Simulation summary

amorphous InGaZnO4 of low density (4.75 g/cm³), O atom (bonded to 2 In, 1 Ga and 1 Zn at 1.88 to 2.25 Å), defect-free, quenched sample 7 / LAK on r2SCAN geometries (remark: such values missed their lab check; a learned potential made the glass) / ¹⁷O quadrupolar coupling constant C_Q: -1.96 MHz